In2GaAlO6 in P-6m2, -0.5% biaxial strain in the (0001) plane
functional: MACE-MPA-0 (machine-learned potential)
E_strain: 0.539 meV/atom
mean in-plane normal stress in the tension-positive convention: -1.500 GPa

monoclinic ordered MoSi0.5Ge1.5 in Pm, +2% biaxial strain in the (001) plane
functional: PET-OMat-S (machine-learned potential)
E_strain: 11.15 meV/atom
mean in-plane normal stress in the tension-positive convention: 5.561 GPa

Sn2GeSi in R3m, +3.6% biaxial strain in the (0001) plane, other dimensions held
functional: LDA
E_strain: 29.59 meV/atom
mean in-plane normal stress in the tension-positive convention: 4.474 GPa

tetragonal ordered Cd0.5Zn0.5O in P-4m2, -1.2% biaxial strain in the (001) plane
functional: GGA-PBEsol
E_strain: 0.939 meV/atom
mean in-plane normal stress in the tension-positive convention: -0.845 GPa

zinc-blende AlP in F-43m, -1% biaxial strain in the (110) plane
functional: GGA-PBEsol
E_strain: 2.298 meV/atom
mean in-plane normal stress in the tension-positive convention: -1.757 GPa

In2TeSe, sheet, +1% uniaxial strain in its plane, at right angles to a shortest lattice vector
functional: GGA-PBEsol
E_strain: 0.519 meV/atom
uniaxial stress (tension positive): 0.450 N/m

gamma TiAl, +2.4% biaxial strain in the (100) plane
functional: MEAM (force field)
E_strain: 14.17 meV/atom
mean in-plane normal stress in the tension-positive convention: 5.660 GPa

calcite-type GaBO3 in R-3c, -1.5% uniaxial strain along [1-100]
functional: PET-OMAD-S (machine-learned potential)
E_strain: 2.010 meV/atom
applied uniaxial stress (σ > 0 for tension): -4.917 GPa